Calculated properties

We ran TM on C30H36Br2N2S4 (P-1) (remark: doubtful: it includes the strain energy of another functional's geometry) and found that its ΔHf is -0.09 eV per atom. When Ba2Zr2N5 (P4/mmm) is calculated with SG4, the ΔHf is -0.78 eV per atom. When In4Ga2N5As (P3m1) is calculated with DFT-LDA (remark: doubtful: it includes the strain energy of another functional's geometry), the ΔHf is -0.17 eV per atom. When CdVF6 (Fm-3m) (spin-polarized, FM) is calculated with DFT (PBEsol), the ΔHf is -2.57 eV per atom. We ran MACE-MPA-0 (machine-learned potential) on TiSn3S4Te4 (C2) and found that its ΔHf is -0.44 eV per atom. We ran DFT-LDA on ordered InP0.75As0.25 (R3m) and found that its ΔHf is -0.21 eV per atom. We ran optB86b-vdW on PdSi3P4 (I-42m) (remark: doubtful: it includes the strain energy of another functional's geometry) and found that its ΔHf is -0.20 eV per atom. When CuAs3O8 (C2/m) is calculated with DFT (PBEsol), the ΔHf is -1.04 eV per atom. When Ti4AuC2As (P-6m2) is calculated with SOGGA11, the ΔHf is -0.95 eV per atom. We ran PET-OMAD-S (machine-learned potential) on YLuBi (P4/nmm) and found that its ΔHf is -0.63 eV per atom. When Au5Sn (R32) is measured, the formation enthalpy is -34.8 kJ/mol (ζ′, hcp). We ran hybrid DFT (HSE06) on Au5Sn (R32) (remark: doubtful: it includes the strain energy of another functional's geometry) and found that its ΔHf is -0.04 eV per atom. When In2Ga5Bi7 (R3m) is calculated with MACE-MPA-0 (machine-learned potential), the ΔHf is 0.02 eV per atom. We ran vdW-DF2 on Sc5P4Sb (R-3m) (remark: doubtful: it includes the strain energy of another functional's geometry) and found that its ΔHf is -1.38 eV per atom. We ran DFT (r2SCAN) on Ti5Rh4Pt (P4/mmm) and found that its ΔHf is -0.82 eV per atom. When Ga2Bi2S5 (P-3m1) is calculated with TM (remark: doubtful: it includes the strain energy of another functional's geometry), the ΔHf is -0.41 eV per atom. When Hf2SnGeO8 (Pmmn) is calculated with TPSS (remark: doubtful: it includes the strain energy of another functional's geometry), the ΔHf is -2.59 eV per atom.